Computed values

compound  space group  functional  result
SrAl2Te4  Cccm  r²SCAN+rVV10  effective electron mass in the a direction 0.29 m0; electron effective mass along the c axis 0.34 m0; electron effective mass along b 0.35 m0
RbK2AcF6  C2/m  r2SCAN  electron effective mass along a direction 13° from [001] 0.60 m0; electron effective mass perpendicular to that direction 0.58 m0
CsLiCoBr4  P21/m  r²SCAN+U+rVV10  effective mass of electrons in the [101] direction 15 m0; electron effective mass along b 27 m0
CsTe2O6  R-3m  r2SCAN  ab-plane effective electron mass 0.70 m0; electron effective mass along the c axis 0.13 m0
C5H8F4N2O  C2/c  r²SCAN+rVV10  electron mass in a direction 13° away from the perpendicular to the b–c plane 1.4 m0; electron effective mass along a direction 13° from [001] 9.7 m0; electron effective mass along b 12 m0
C16H20N8O8Zn  P-1  r²SCAN+rVV10  electron effective mass along a direction 18° from [011] 4.5 m0; electron mass in a direction 16° away from the perpendicular to the b–c plane 5.6 m0; electron effective mass along a direction 15° from [1−11] 11 m0
Na4(O2)F5  C2/m  r2SCAN  electron effective mass along b 4.2 m0; electron effective mass at 15° from c* 6.6 m0
W(PO4)2  P-3m1  r²SCAN+rVV10  ab-plane effective electron mass 0.55 m0; electron effective mass along the c axis 4.8 m0